Simulation summary

formula, symmetry, system, method, remark, result
elementary step CH3CH(CH3)NC(C)NCH(CH3)CH3* → CH3CH(CH3)NCC* + CH3CH(CH3)N* on CoSi2(110) with mixed Co/Si termination, -, -, harmonic transition-state theory on r2SCAN+rVV10//rev-vdW-DF2, the same calculation in rev-vdW-DF2 missed its lab check on barriers, "log10 k_fwd (s⁻¹) at 200 °C 5.6; log10 k_fwd (s⁻¹) at 300 °C 7.0; log10 k_fwd (s⁻¹) at 400 °C 7.9; log₁₀(k_−1/s⁻¹), reverse step, per site with θ = 1 for each reacting adsorbate, T = 300 °C 7.1"
antipolar orthorhombic (Pbca) ZrO2 with Al on 12.5% of the cation sites and compensating vacancies on 3.12% of the O sites, -, "clamped to the polar phase's (111) plane at 0% biaxial strain, in its own lowest orientation, one quasi-random Zr28Al4O62 cell", r2SCAN+rVV10, -, average QTAIM atomic charge of Al 2.59 e; average QTAIM atomic charge of Zr 2.68 e; average QTAIM atomic charge of O -1.38 e
2H-AlN, -, "vanadium substitutional on Al, lowest-energy configuration for each charge state", r2SCAN, not checked against measurements, "relaxation volume in charge state +2 with the Fermi level at the valence band maximum 1.6 Å³; V_rel (q = +2, E_F = CBM) 15.1 Å³; dE_f/dε_∥ ((001) biaxial strain, tension positive, charge state +2, E_F = E_VBM) 143 meV/%; ∂E_form/∂ε for [100] uniaxial loading with free lateral relaxation, tensile strain positive, charge +2, Fermi energy at the VBM 51 meV/%"
β-Si3N4, P63/m, "Hf on Si's site next to Mg on Si's site, charge 0, atom: Hf with 5 N at 1.87 to 2.86 Å, part of the defect", r2SCAN ΔSCF, "such values missed their lab check, which had only other elements; the frozen core may make Hf's shifts 10 to 20% too large", Hf 4f core-level shift with respect to Hf_Si in the 0 charge state -0.21 eV; initial-state contribution to the Hf 4f core-level shift relative to substitutional Hf on the Si site in charge state 0 -0.20 eV; final-state screening term in ΔE_B(Hf 4f) relative to Hf_Si(q = 0) -0.01 eV
α-AlF3(01-12) at the hexacoordinated surface site, -, "reaction Al* + F* + HBr(g) → AlBr* + HF(g) at a top Al atom (originally bonded to 6 F), A = 1.92 nm² per surface cell", HSE06-D3(BJ)//r2SCAN+rVV10, not checked against measurements, reaction energy ΔE for taking up the ligand 0.24 eV
adsorbate-free MgO(100), -, "ordered monolayer of the carboxylic acid C13H26O2 (R-COOH → RCOO* + H*, R = dodecyl, H* on a surface anion), areal density 4.55 nm⁻², 2-molecule supercell", optB88-vdW on rev-vdW-DF2 geometries, not checked against measurements, "per-molecule reaction energy ΔE_r (from the uncoated surface and gaseous reactant, ΔE_r < 0 favorable) -2.95 eV"
aqueous reaction of water with the SiGe model cluster GeH2(SiH3)-SiH3 that breaks the Ge–Si bond, -, "no extra explicit waters, [etchant] = 1 mol/L, direct path with no adduct formed", ωB97M-V/C-PCM//B3LYP-D4, this method missed its lab check, "ΔG_RC relative to isolated reactants (T = 25 °C) 17.0 kJ/mol; ΔG_TS vs. isolated reactants (Ge–O formation + Ge–Si scission + H transfer, T = 25 °C) 219.3 kJ/mol; Gibbs free energy of the product complex relative to the separated reactants at 25 °C 24.6 kJ/mol"
fluorinated monoclinic HfO2(-111) surface at a F coverage of 18.3 nm⁻², -, "reaction Hf(C2H5)* + F* + C2H6(g) → Hf(C2H5)2* + HF(g) at a top Hf atom (originally bonded to 6 F; already out on the surface, 6.3 Å from its lattice site), on a reconstructed surface, cell area 1.31 nm²", RPBE//r2SCAN+rVV10, "not checked against measurements; the surface has many rebuilt forms, and lower ones may exist; the surface is metastable, as it has a lower form", reaction energy ΔE for taking up the ligand 2.73 eV
rutile (O2Ti), -, "Mn substitutional on Ti, charge -2, spin 5/2, about D2h symmetry, nucleus: O with 2 Ti at 1.85 to 1.88 Å and 1 Mn at 2.11 Å, 2.11 Å from the atom with the most spin, mean of 4 alike", HSE06, -, smallest-magnitude principal value of the ¹⁷O hyperfine tensor -6.08 MHz; ¹⁷O A-tensor eigenvalue of intermediate magnitude -6.13 MHz; ¹⁷O principal hyperfine coupling constant (largest in magnitude) -8.50 MHz; core-polarization contribution to the ¹⁷O isotropic hyperfine coupling constant 0.26 MHz
N DB with two Si back bonds near the Si4O5N2/(001) Si interface, -, "3.7 Å into the amorphous Si4O5N2 from interface 2, total charge +1, reaction: N-H → bare N + H on a nearby anion", r2SCAN, "one path at one site in one model; the products have a lower arrangement; a carrier stays in the bands, so the reacting atoms have another charge; only H's modes are counted; not checked against measurements", "change in forward barrier height due to zero-point energy, for hydrogen -0.093 eV; ZPE(TS) − ZPE(initial state), D isotope -0.065 eV; zero-point energy correction to the reverse barrier for hydrogen -0.091 eV; zero-point vibrational energy correction to the reverse activation barrier, deuterium isotope -0.064 eV; ΔE_ZPE (reaction, H) -0.002 eV; change in reaction energy due to zero-point energy, deuterated -0.001 eV"
c-AsB, -, "Na substitutional on B, q = -2, off-site relaxation to a geometry resembling Na_i + neighboring vacancy, w/o free-carrier scattering", HSE06 (partly with r2SCAN force constants) + T-matrix and Boltzmann transport, "the same calculation in r2SCAN missed its lab check on dopants that give free carriers; from a small supercell, whose images affect the defect strongly; rough, as a distortion around the defect is nearly unstable", "lattice heat conductivity for 1 × 10¹⁷ defects per cubic centimetre at 300 K 1560 W/(m K); lattice component of the thermal conductivity at 300 K with 1 × 10¹⁸ defects per cm³ 1140 W/(m K); phonon thermal conductivity at 300 K and a defect density of 1 × 10¹⁹ cm⁻³ 381 W/(m K); κ_ph (T = 300 K, N_def = 1 × 10²⁰ cm⁻³) 96.9 W/(m K)"
short-circuited Mo(110)/Pca2_1-Hf0.5Zr0.5O2(001)/Mo(110) heterostructure, -, "8 cation planes thick, ordered alloy, bcc Mo strained to fit the film, single domain, polarization counted from cubic fluorite, with Si in place of all the outermost cations at its top interface, at the top electrode", PBEsol on r2SCAN+rVV10 geometries, the same calculation in r2SCAN+rVV10 missed its lab check; an interface reacted; includes any change in the interface's bonding, ΔΦ_B for electrons (P away from electrode − P toward electrode) 0.69 eV
"SiH3CH3(ads) → SiH2CH3(ads) + H(ads) on Si-terminated NbSi2(10-12), N(CH3)2-precovered at 3.9 nm⁻²", -, lateral cell area: 1.53 nm², optB88-vdW//rev-vdW-DF2, "the same calculation in rev-vdW-DF2 missed its lab check on clean surfaces' barriers; an adsorbed state may be short-lived; the layer rearranges into a higher form than its reference, and a lower one may exist", energy barrier for the surface reaction from the adsorbed initial state 0.47 eV
"Si0.5Ge0.5(100)-(2×1), with one F on each dimer atom", -, "etch step (*Ge)(*Si)(*SiF)GeF + F2(g) → (*Si)(*SiF)GeF2 + *GeF (F2 breaking the Ge-Ge back bond), at the Ge that starts bonded to F at 1.75, Si at 2.40, Si at 2.47 and Ge at 2.43 Å, whose 2.43 Å bond breaks, 1.22 nm² cell", r2SCAN+rVV10, one random arrangement of the alloy, ΔZPE_rxn (separated reactants → product) 0.05 eV
the gas-phase dissociative electron attachment e⁻ + NiCl2(tmeda) → NiCl2⁻ + tmeda, -, tmeda: tetramethylethylenediamine, PBE0-D3(BJ)//ωB97X-D3(BJ), not checked against measurements, thermodynamic threshold energy at 0 K -0.50 eV
oxygen vacancy with incorporated nitrogen near the interface between amorphous HfO2 and the amorphous SiO2 beneath it, -, 1.5 Å into the a-SiO2 from interface 1, r2SCAN, one site in one model; not checked against measurements, "energy released on binding a free N atom, with the defect in charge state +1 both before and after 4.45 eV; energy released on binding a free N atom, with the defect in charge state 0 both before and after 5.60 eV; nitrogen binding energy (positive when bound, relative to the free atom) for E_F at the top of the valence band of amorphous HfO2 1.39 eV; binding energy of N relative to a free N atom (positive if bound), Fermi level at midgap of amorphous HfO2 6.07 eV; energy required to remove the N atom to a free atom, with the Fermi level at the CBM of amorphous HfO2 9.13 eV"
aqueous [TeO2F(OH)]²⁻, -, "seesaw, singlet", B3LYP-D4/C-PCM with no outer waters, -, O–H bond length for the most positively charged H 0.972 angstrom; ZPE 46.7 kJ/mol; CN of Te 4
InAlP2 in the P-4m2 structure with 12.5% Sn occupancy of the In sublattice (1.4×10²¹ cm⁻³), -, "ordered alloy, periodically repeated neutral dopants, lattice constants fixed at the undoped r2SCAN values, no SOC", r2SCAN, the same calculation in HSE06 missed its lab check; the sampled k-points may miss some valleys, optical mass of the pristine host at the same free-electron density with compensating jellium 0.445 m_0; intraband plasma frequency of the pure host at equal electron doping with a homogeneous neutralizing background 2.05 eV
a Ge dangling bond (backed by three Ge) near the interface of HfO2 on Ge(001), -, "0.7 Å into the Ge from interface 2, the lower (001) face of Ge against HfO2, total charge 0, reaction: Ge-H + H′2 → Ge-H′ + HH′", r2SCAN, "one path at one site in one model; an end point may not be fully relaxed; more than one step, with one saddle converged; not checked against measurements", barrier height for the reverse reaction 1.20 eV
"amorphous mixed oxide of indium, gallium and zinc in the atomic proportions 3:1:1", -, "In atom (neighbours O at 2.08, 2.08, 2.10, 2.18 and 2.34 Å; nearest metal Zn at 3.13 Å; 4.15 Å from the defect) at an O vacancy holding one H (charge 0; as H on metal; the missing O was bonded to 2 In and 2 Zn; nearest metals Zn at 1.8 Å, In at 2.1 Å, Zn at 2.5 Å, In at 2.5 Å and Zn at 3.7 Å)", LAK on r2SCAN geometries, not checked against measurements; a learned potential made the glass; it may ionize in a larger cell; the isotropic part lacks core polarization; this form is never the stable one in HSE06, ¹¹⁵In isotropic hyperfine coupling constant 110 MHz; ¹¹⁵In A-tensor principal value (smallest by absolute value) 108 MHz; second-strongest principal hyperfine coupling to the indium-115 nucleus 108 MHz; largest-magnitude principal value of the ¹¹⁵In hyperfine tensor 113 MHz
m-HfO2, -, "vanadium substitutional on Hf, charge -2, spin 3/2, about C1 symmetry, nucleus: O with 3 Hf at 2.07 to 2.12 Å, 2.67 Å from the atom with the most spin", PBEsol on HSE06 geometries, -, isotropic part of the ¹⁷O hyperfine tensor -7.67 MHz; anisotropic part b of the ¹⁷O hyperfine interaction (A∥ = a_iso + 2b) -1.03 MHz; C_Q(¹⁷O) 1.65 MHz; net spin within the atom's Voronoi cell 0.035 electrons
N2OSi2, No. 36, "Fe substitutional on Si, μ_tot(q = -1) = 5 μB, μ_tot(q = -2) = 4 μB", r2SCAN, -, mass-weighted atomic displacement between the relaxed -1 and -2 charge states 1.43 amu^½ Å; maximum atomic displacement between charge states -1 and -2 0.19 angstrom
SiHI2 adsorbate on a tetragonal WSi2(112) slab with Si termination and a pre-existing I adlayer of 5.6 atoms nm⁻², -, lateral cell area: 1.24 nm², RPBE//rev-vdW-DF2, "the same calculation in rev-vdW-DF2 missed its lab check on clean surfaces; the surface itself rearranges; the layer rearranges into a higher form than its reference, and a lower one may exist; an adsorbed state may be short-lived; the layer has a lower arrangement that the search missed; may include a further rebuilding of the surface", "E_ads − E_ads(clean surface), positive if weaker 2.29 eV"
reaction Ru(acac)2(CO)2* → Ru(CH3C(O)CHC(CH2)O)(acac)(CO)2* + H* on Ru(10-15), -, acac: acetylacetonate, optB88-vdW//rev-vdW-DF2, "the same calculation in rev-vdW-DF2 missed its lab check; the barrier may be far too high, as the path may not begin at the reactant's lowest pose", energy barrier for the surface reaction from the adsorbed initial state 0.56 eV